Calculated properties

Task: estimate the PBEsol result for N2 Sc1 Y1 (Pmmn) (remark: without LO-TO splitting).
Answer: ω_max(Γ) 575 cm^-1

Task: estimate the BEEF-vdW result for B3 K1 S5 (P1) (+1.2% axial strain in the [010] direction).
Answer: strain energy per atom 1.108 meV per atom and uniaxial stress σ (positive in tension) 1.420 GPa

Q: What does TM give for BaVNiP2 (I-4m2) (remark: doubtful: it includes the strain energy of another functional's geometry)?
A: The formation energy is -0.91 eV per atom.

Task: estimate the HSEsol result for Ba2Zn2SiGa (P-6m2).
Answer: mean density of states in a window of roughly ±0.2 eV centred on EF 0.484 states/eV per atom